Calculated properties

| Compound | System | Theory | Remark | Mean ICOHP of the intact Si–Si back bonds before modification, for surface Si bonded to 1 Br of the added atoms [eV] | Mean ICOHP of the intact Si–Si back bonds after modification, for surface Si bonded to 1 added Br [eV] |
|---|---|---|---|---|---|
| Si(110) with one H on every top Si atom after H→Br exchange of 0.8 per nm² | surface area of 1.25 nm² per cell | r²SCAN+rVV10 | from a provisional projection | -5.56 | -5.57 |